Task: estimate the DD-RSH-CAM result for interstitial Mg in HfZrO4 [P21] (an ordered alloy) (remark: a lower state may be missing; this method missed its lab check on levels).
Answer: ZPL position for hole capture by a center of charge +1 5.48 eV, Franck–Condon relaxation energy on hole trapping by the +1 charge state 1.05 eV, emission peak energy for radiative hole capture in charge state +1 4.43 eV and luminescence band width at room temperature for capture of a hole by the defect with charge +1 0.66 eV

Q: What does a mean-field microkinetic model on r²SCAN+rVV10//rev-vdW-DF2 (worse than guessing on published processes) give for Ir growth on Ir(111) by thermal ALD with alternating pulses of Ir(acac)3 and N$_{2}$O (doses: 10 Pa for 2 s then 100 Pa for 10 s, with 5 s purges, acac: acetylacetonate) (remark: this model missed its lab check; the model has no sink for the precursor's carbon, so any that stays limits growth; self-limited growth)?
A: The net GPC (Ir, 300 °C) is 0.92 atoms/nm² and the net GPC (Ir, 400 °C) is 0.89 atoms/nm².

Task: estimate the LAK on r²SCAN geometries result for an O atom (bonded to 2 In and 1 Ga; 2.73 Å from the defect) at interstitial H (charge -1; as H on metal; nearest metals Ga at 1.6 Å, In at 2.1 Å, Ga at 2.9 Å, Ga at 3.3 Å and Ga at 3.7 Å) in amorphous In-Ga-Zn-O (In:Ga:Zn = 2:1:1) (remark: such values missed their lab check; a learned potential made the glass; usually not the lowest form at this charge; includes a lasting rearrangement of the glass).
Answer: ¹⁷O NMR quadrupolar coupling parameter C_Q 4.91 MHz

Task: estimate the PBEsol result for the Σ19 (116)[1-10] symmetric tilt grain boundary in diamond-cubic Si (remark: not checked against measurements; a lower structure may exist; may depend on the cell's size).
Answer: work of separation into two free surfaces 2.19 J m⁻²

Task: estimate the PBEsol result for Al-doped tetragonal (P42/nmc) Hf$_{0.5}$Zr$_{0.5}$O$_{2}$ with Al on 6.25% of cation sites and compensating vacancies on 1.56% of O sites (clamped to the polar phase's (111) plane at -2% biaxial strain, in its own lowest orientation, one quasi-random Hf15Zr15Al2O63 cell) (remark: not checked against measurements; the tetragonal cell is distorted, and is tetragonal only on average).
Answer: average high-frequency dielectric constant ε$_{∞}$ 5.14

Q: What does RPBE//rev-vdW-DF2 give for the reaction SiH4* → SiH3* + H* on Si-terminated TaSi2(10-12)?
A: The energy barrier for the surface reaction from the adsorbed initial state is 0.07 eV and the E$_{TS}$ − E(gas-phase reactant) is -0.13 eV.

Task: estimate the PBEsol on r²SCAN geometries result for Na_i in amorphous ZrO$_{2}$ (Fermi level at mid-gap) (remark: not checked against measurements; a learned potential made the glass).
Answer: thermodynamically stable charge state 1 e

Task: estimate the PBE0-D3(BJ) result for the gas-phase reaction SiH3Cl + NH3 → SiH2Cl(NH2) + H2.
Answer: imaginary frequency of the transition state (absolute value) 1443 1/cm, d$_{TS}$(N-H), breaking bond 1.234 Å, d$_{TS}$(Si-H), breaking bond 1.815 Å, forming H-H bond length in the transition state 1.120 Å and forming Si-N bond length in the transition state 1.847 Å